Computed values

## surface step MoO(CH₃)Cl₂* + H* → MoOCl₂* + CH₄* on the (110) face of molybdenum
harmonic transition-state theory on rev-vdW-DF2 results
remark: this method missed its lab check on barriers; a bond is so stretched that an adsorbate may be little more than its pieces; a lower path, on which other bonds change too, may exist; the barrier may be far too high, as the path may not begin at the reactant's lowest pose; further bonds break past the saddle
log10 of the forward rate constant in s⁻¹ (200 °C, per site at unit coverages): -3.8
log10 of the forward rate constant in s⁻¹ (300 °C, per site at unit coverages): -0.9
log10 of the forward rate constant in s⁻¹ (400 °C, per site at unit coverages): 1.2

## the reaction CH3CH2NHCH3* → CH3CHNHCH3* + H* on Ru(0001)
harmonic transition-state theory on optB88-vdW//rev-vdW-DF2 results
remark: the same calculation in rev-vdW-DF2 missed its lab check on barriers
log10 of the forward rate constant in s⁻¹ (200 °C): 7.1
log10 of the forward rate constant in s⁻¹ (300 °C): 8.1
log10 of the forward rate constant in s⁻¹ (400 °C): 8.8
log10 of the backward rate constant in s⁻¹ (300 °C, per site at unit coverages): 5.6
log10 of the reaction probability per collision from the gas (300 °C): 0.0

## surface step Rh(C₂H₅)(CO)₂* + H* → Rh(CO)₂* + C₂H₆* on the (111) face of rhodium
harmonic transition-state theory on RPBE//rev-vdW-DF2 results
log10 of the forward rate constant in s⁻¹ (200 °C, per site at unit coverages): 6.3
log10 of the forward rate constant in s⁻¹ (300 °C, per site at unit coverages): 7.9
log10 of the forward rate constant in s⁻¹ (400 °C, per site at unit coverages): 8.9
log10 of the backward rate constant in s⁻¹ (300 °C, per site at unit coverages): 5.6